formula	symmetry	case	functional	result
Nb29Se6S4	C2/m	-	r2SCAN	elongation of the Wulff polyhedron 1.09; Wulff shape flatness 3.85; Wulff area ratio A_{hkl}/A_total for the dominant form 63 %; Wulff-averaged surface energy 0.77 J m⁻²; E_form (5 nm NP) -0.357 eV/atom; sphericity of the Wulff shape 0.66
Ca2CoAlCr2O8	P21/c	-	r2SCAN	mass density 4.81 g/cc; energy relative to competing phases 28 meV atom⁻¹; E_coh 5.67 eV/atom
Hf2TaSe6	P-31m	(0001) surface	r2SCAN+rVV10	work function Φ 5.0 eV
CoMnO2 (cobalt manganese oxide)	No. 166	-	r2SCAN	bulk modulus B 181 GPa